{"formula": "IrCaGe2Si", "sg": "I4mm", "xc": "r²SCAN", "reflection dip wavelength λ_dip [nm]": 430, "minimum reflectance of the dip [%]": 45}